## pyrite-type magnesium peroxide, Se-on-O substitution (SeO), substitution level 1/32
r²SCAN results
unit cell dimension a: 4.896 angstrom
average distance from the dopant atom to the nearest neighboring atom: 1.811 angstrom
relative change in mean atomic volume: 3.911 %

## Zn3Mg2SSe4 (Cm, monoclinic)
LDA results
remark: doubtful: it includes the strain energy of another functional's geometry
ΔE_f: -0.92 eV atom⁻¹